Calculated properties

a-InGaZnO4 (cooling rate 270 K/ps), In atom (neighbours O at 2.09, 2.12, 2.14, 2.25, 2.31 and 2.40 Å; nearest metal Zn at 2.99 Å; 2.75 Å from the defect) at interstitial H (charge 0; as H on metal; nearest metals Zn at 1.7 Å, Zn at 1.9 Å, In at 2.7 Å, Ga at 2.9 Å and Ga at 3.1 Å) / DFT-r2SCAN (remark: a learned potential made the glass; the structure isn't a minimum in HSE06; this form is never the stable one in HSE06) / spin-up minus spin-down s-electron count in the atomic PAW sphere -0.002 electrons / spin-up minus spin-down p occupancy of the atom's PAW sphere -0.002 electrons / atomic d spin population ρ_d within the PAW radius 0.000 electrons
non-crystalline In-Zn oxide of metal composition In:Zn = 1:1, Zn atom (neighbours O at 1.93, 1.99 and 1.99 Å; nearest metal Zn at 2.83 Å; 1.96 Å from the defect) at an O vacancy (charge +1; the missing O was bonded to 1 In and 2 Zn; nearest metals Zn at 1.7 Å, Zn at 2.0 Å, In at 2.4 Å, In at 3.4 Å and Zn at 3.6 Å) / DFT-r2SCAN (remark: a learned potential made the glass; the structure isn't a minimum in HSE06; it may ionize in a larger cell; this form is never the stable one in HSE06) / spin-up minus spin-down s-electron count in the atomic PAW sphere 0.039 electrons / spin-up minus spin-down p occupancy of the atom's PAW sphere 0.044 electrons / atomic d spin population ρ_d within the PAW radius 0.008 electrons